Calculated properties

r2SCAN+U predicts that Rb2KUBr8 in P2/m, no. 10 has an effective electron mass along a* of 18 mₑ and a c-axis electron effective mass of 48 mₑ. r2SCAN+rVV10 predicts that Na3ThTi2Te6 in C2/m, no. 12 has an electron effective mass along b of 3.0 mₑ, a me* (2° from [100]) of 3.4 mₑ and an electron effective mass me* at 2° from the (001) normal of 16 mₑ. r2SCAN+rVV10 gives Ca3InAs3 in Pnma, no. 62 an electron effective mass along b of 0.15 mₑ, an effective electron mass in the a direction of 0.51 mₑ and a c-axis electron effective mass of 2.8 mₑ. r2SCAN+U predicts that Ba5Y8Mn4O21 in I4/m has a mn* parallel to the (001) plane of 14 mₑ and a c-axis electron effective mass of 1.4 mₑ. r2SCAN+rVV10 gives YScSe3 in C2, no. 5 an electron effective mass along a direction 2° from [101] of 0.28 mₑ, an electron effective mass along b of 0.35 mₑ and an electron effective mass along [10−1] of 1.7 mₑ. r²SCAN predicts that EuI2·2H2O in C2/c, no. 15 has an electron effective mass along b of 0.30 mₑ, an electron effective mass along a direction 22° from [001] of 0.31 mₑ and an electron effective mass along a direction 13° from [101] of 0.34 mₑ. r2SCAN+rVV10 predicts that Cs3SbO4 in Pnma, no. 62 has a c-axis electron effective mass of 0.43 mₑ, an electron effective mass along b of 0.49 mₑ and an effective electron mass in the a direction of 0.49 mₑ. r2SCAN+U predicts that SrBiFeO4 in P21/m has an effective electron mass in the a direction of 0.97 mₑ, an electron effective mass along b of 1.3 mₑ and an electron effective mass perpendicular to the ab plane of 22 mₑ. r²SCAN predicts that ZnGeO3 ilmenite has a mn* parallel to the (001) plane of 0.26 mₑ and a c-axis electron effective mass of 0.27 mₑ. r2SCAN+rVV10 predicts that C2H6BiN9OS in P-1 has an electron effective mass along a direction 4° from [1−10] of 0.70 mₑ, an electron effective mass along a direction 12° from [110] of 7.5 mₑ and an electron effective mass along a direction 7° from [001] of 14 mₑ. r2SCAN+rVV10 predicts that (B2H4Br2)(H2) in P-1, no. 2 has a me* (19° from [100]) of 0.73 mₑ, an electron effective mass at 21° from the b axis of 3.6 mₑ and an electron effective mass me* at 5° from the (001) normal of 27 mₑ. r2SCAN+rVV10 gives C12H11CuIN3S2 in P-1 a me* (16° from [100]) of 5.6 mₑ, an electron effective mass along a direction 24° from [111] of 10 mₑ and an electron effective mass along a direction 15° from [01−1] of 23 mₑ. r2SCAN+rVV10 predicts that CsPt2S3 in R-3m has a mn* parallel to the (001) plane of 0.42 mₑ and a c-axis electron effective mass of 1.3 mₑ. r2SCAN+U+rVV10 predicts that V3O7 in Pmmn has an effective electron mass in the a direction of 2.1 mₑ and an electron effective mass along b of 27 mₑ. r2SCAN+rVV10 gives Cs2Ag2ThS4 in C2/m, no. 12 an electron effective mass along a direction 11° from [001] of 0.56 mₑ, an electron effective mass along b of 0.57 mₑ and a me* (11° from a*) of 2.2 mₑ. r²SCAN predicts that Nd7VO4Se8 in Pbam, no. 55 has a c-axis electron effective mass of 6.0 mₑ.